Q: What does r²SCAN give for cubic PdCu4Sb (F-43m, #216) (shear strain of +2.25% between the [001] and [110] directions)?
A: The mean nearest-neighbor separation is 2.562 Å, the shortest Sb nearest-neighbour distance is 2.848 Å and the distance from Sb to its farthest first-shell neighbor is 3.038 Å.